| Crystal | Case | Method | Remark | Result |
|---|---|---|---|---|
| adsorbate-free Ru(0001) | O atom (in OH; bonded to H, and to 3 Ru of the surface) of reacted MeSO3H (split into CH3O2S (on Ru) and OH (on Ru)), adsorption density 0.99 nm⁻² | PBEsol ΔSCF on r2SCAN+rVV10 geometries | its lab check passed, but had no case like this; other products may be lower | O 1s binding energy (referenced to the Fermi level, calibrated to one measured line) 531.57 eV |
| clean α-Al$_2$O$_3$(0001) | surface O atom (bonded to 3 Al, and to W of the adsorbate; level with the adsorbate-free surface's top heavy atom; one of 2 alike) beside reacted WF6 (split into F4W (on Al and O) and 2 × F (on Al)), adsorption density 0.73 nm⁻² | r2SCAN ΔSCF on r2SCAN+rVV10 geometries | its lab check passed, but had no case like this; other products may be lower | O 1s core ionization energy (relative to the vacuum level of the surface with no adsorbate, calibrated using one experimental peak) 536.53 eV; ΔE$_B$(O 1s) relative to the substrate line 1.19 eV; O 1s initial-state shift vs. the substrate line 1.49 eV; relaxation contribution to the O 1s chemical shift with respect to the substrate peak -0.30 eV |
| clean amorphous InGaZnO$_4$ | O atom (in C2H5O; bonded to C, and to 2 Zn of the surface) of reacted Si(OEt)4 (split into C6H15O3Si (on O and Zn) and C2H5O (on Zn)), adsorption density 0.86 nm⁻² | HSE06 ΔSCF on r2SCAN+rVV10 geometries | its lab check passed, but had no case like this; one small patch, and a learned potential made the glass; other products may be lower | O 1s core ionization energy (relative to the vacuum level of the surface with no adsorbate, calibrated using one experimental peak) 536.96 eV; ΔE$_B$(O 1s) relative to the substrate line 0.91 eV |
| α-quartz SiO2(10-10) with 7.6 vicinal silanols per nm² | surface O atom (bonded to 2 Si; 1.1 Å below the surface's top heavy atom; one of 5 alike) | PBEsol ΔSCF on r2SCAN+rVV10 geometries | its lab check passed, but had no case like this | O 1s binding energy (referenced to the vacuum level, calibrated to one measured line) 538.23 eV; ΔE$_B$(O 1s) relative to the substrate line 0.15 eV |
| hydroxylated monoclinic HfO2(-111), with 2.3 terminal OH and 2.3 bridging OH per nm² | O atom (in HHfI2O; bonded to H and Hf, and to Hf of the surface) of the adsorbed product of the step O-HfI3* + H2O → O-HfI2(OH)* + HI (earlier: HfI4 binds at O-H and loses I as HI), coverage 0.76 per nm² | r2SCAN ΔSCF on r2SCAN+rVV10 geometries | its lab check passed, but had no case like this; the product may have lower forms | O 1s core ionization energy (relative to the vacuum level of the surface with no adsorbate, calibrated using one experimental peak) 536.92 eV; ΔE$_B$(O 1s) relative to the substrate line 1.71 eV; O 1s initial-state shift vs. the substrate line 0.79 eV; relaxation contribution to the O 1s chemical shift with respect to the substrate peak 0.92 eV |
| amorphous Si2N2O with 1.7 NH2, 3.4 OH and 3.4 NH per nm² | O atom (in C2H4O; bonded to C, and to Si of the surface) of reacted MeCHO (turned into C2H6NO (with NH2 from the slab, on Si)), coverage 0.85 per nm² | HSE06 ΔSCF on r2SCAN+rVV10 geometries | its lab check passed, but had no case like this; one small patch, and a learned potential made the glass; the surface is metastable, as it has a lower form; other products may be lower | O 1s core ionization energy (relative to the vacuum level of the surface with no adsorbate, calibrated using one experimental peak) 537.18 eV; ΔE$_B$(O 1s) relative to the substrate line 0.86 eV |
| pristine GaN(10$\bar{1}$0) | O atom (bonded to H and C; donating an H bond to N) of intact adsorbed acetic acid, adsorption density 1.01 nm⁻² | HSE06 ΔSCF on r2SCAN+rVV10 geometries | its lab check passed, but had no case like this; at best metastable, as a reacted form is lower | O 1s core ionization energy (relative to the vacuum level of the surface with no adsorbate, calibrated using one experimental peak) 536.39 eV |
| bare Cu(111) | O atom (bonded to H and C) of intact adsorbed acetic acid, coverage 1.14 per nm² | r2SCAN ΔSCF on r2SCAN+rVV10 geometries | - | O 1s binding energy (referenced to the Fermi level, calibrated to one measured line) 533.53 eV |
| 4H-SiC(0001), with one OH on each top Si atom | surface O atom (bonded to H and Si, and to B of the adsorbate; donating an H bond to O; level with the adsorbate-free surface's top heavy atom) beside intact adsorbed BF3, coverage 1.02 per nm² | r2SCAN ΔSCF on r2SCAN+rVV10 geometries | its lab check passed, but had no case like this; an idealized termination | O 1s core ionization energy (relative to the vacuum level of the surface with no adsorbate, calibrated using one experimental peak) 537.91 eV |
| bare NiSi(010), in the setting Pnma, whose b is the shortest axis | O atom (in O3Ru; bonded to Ru, and to Si of the surface) of reacted RuO4 (split into O3Ru (on Ni and Si) and O (on Si)), coverage 0.89 per nm² | r2SCAN ΔSCF on r2SCAN+rVV10 geometries | its lab check passed, but had no case like this; the thin slab distorts; the surface is metastable, as it has a lower form; other products may be lower | O 1s binding energy (referenced to the Fermi level, calibrated to one measured line) 529.10 eV |
| monoclinic HfO2(001) between TaC(001) electrodes | O atom (bonded to 2 Hf at 2.03 to 2.04 Å and 1 Ta at 2.14 Å; 2.1 Å into the monoclinic HfO2(001) from the electrode's outer plane) in a stack | r2SCAN ΔSCF | atoms' shifts narrowly missed their lab check; one small model of the interface; the oxide's binding energies are probably too high | O 1s binding energy relative to the Fermi level, calibrated to one measured line 530.83 eV |
| bare Mo(110) | O atom (in C5MoO5; bonded to C, and to Mo of the surface) of the adsorbed product of the step Mo(CO)6 → Mo(CO)5* + CO*, coverage 0.89 per nm² | r2SCAN ΔSCF on r2SCAN+rVV10 geometries | its lab check passed, but had no case like this; the product may have lower forms | O 1s binding energy (referenced to the Fermi level, calibrated to one measured line) 530.75 eV |
| OH/H-terminated Si(100)-(2×1) (one of each per dimer, all OH on the same side of the dimer row) | O atom (bonded to 2 Si of the surface) of reacted MeSO3H (split into CH4O2S (with no bond to the surface) and O (on Si)), adsorption density 0.85 nm⁻² | PBEsol ΔSCF on r2SCAN+rVV10 geometries | its lab check passed, but had no case like this; other products may be lower | O 1s core ionization energy (relative to the vacuum level of the surface with no adsorbate, calibrated using one experimental peak) 535.72 eV |
| adsorbate-free Rh(111) | O atom (in H2O; bonded to 2 H, and to Rh of the surface) of reacted H2O2 (split into O (on Rh) and H2O (on Rh)), adsorption density 1.01 nm⁻² | RPBE ΔSCF on r2SCAN+rVV10 geometries | other products may be lower | O 1s binding energy (referenced to the Fermi level, calibrated to one measured line) 533.08 eV |
| hydroxylated monoclinic ZrO2(-111), with 4.5 bridging OH per nm² | surface O atom (bonded to 3 Zr, and to Hf of the adsorbate; 0.9 Å below the adsorbate-free surface's top heavy atom) beside the adsorbed product of the step O-Hf(C5H5)(NMe2)2* + H2O → O-Hf(C5H5)(NMe2)(OH)* + HNMe2 (earlier: HfCp(NMe2)3 binds at O-H and loses NMe2 as HNMe2), coverage 0.75 per nm² | HSE06 ΔSCF on r2SCAN+rVV10 geometries | its lab check passed, but had no case like this; the product may have lower forms | O 1s core ionization energy (relative to the vacuum level of the surface with no adsorbate, calibrated using one experimental peak) 534.71 eV; ΔE$_B$(O 1s) relative to the substrate line 0.07 eV |
| hydroxylated MgO(111), with 13.1 bridging OH per nm² | surface O atom (bonded to 3 Mg, and to Mg of the adsorbate; level with the adsorbate-free surface's top heavy atom) beside the adsorbed product of the step O-H* + MgCp2 → O-Mg(C5H5)* + CpH, coverage 1.09 per nm² | HSE06 ΔSCF on r2SCAN+rVV10 geometries | its lab check passed, but had no case like this; the product may have lower forms | O 1s core ionization energy (relative to the vacuum level of the surface with no adsorbate, calibrated using one experimental peak) 531.12 eV; ΔE$_B$(O 1s) relative to the substrate line -0.97 eV |